First-principles data

compound	symmetry	method	remark	ΔH$_{mix}$ relative to Cd$_{3}$S$_{2}$Se (Cmc21) and Cd$_{3}$S$_{2}$Te (Cmc21) [meV atom⁻¹]
Cd6S4TeSe	Cm	HSE06	doubtful: it includes the strain energy of another functional's geometry	2.557